Simulation summary

Calculations on Zn incorporated on the Y sublattice (Zn_Y) in cubic Y₂O₃ (Ia3̄, cubic) (on the 24d site with 6 O neighbours at a mean 2.28 Å) with DFT-HSE06 (remark: the carriers may be the host's own; a charge may not be stable; the host's gap may be too narrow; not checked against measurements) yield a transition level (1−/3−) above E_v of 5.34 eV and a transition level (1−/3−) below E_c of 0.32 eV.